DFT results

Q: What does vdW-DF3-opt1 give for AlGaSSe2 (Cm) (Cm order with 71% unlike pairs) (remark: doubtful: it includes the strain energy of another functional's geometry)?
A: The ΔE relative to the Cc configuration is -0.067 meV atom⁻¹.

Q: What does vdW-DF-C09 give for MgCd2Te3 (Cm) (Imm2 order) (remark: doubtful: it includes the strain energy of another functional's geometry)?
A: The ΔE relative to the Cc configuration is -0.046 meV atom⁻¹.